crystal & system & method & remark & S$_{HR}$ in charge state -1, from the geometry of charge state 0 \\
\hline
hexagonal lanthanum sesquioxide & vanadium at the La position, net spin 2 μB at charge 0 and 3 μB at charge -1 & DFT-r2SCAN & one vibration describes it poorly; from an extrapolated curve; such values missed their lab check & 55 \\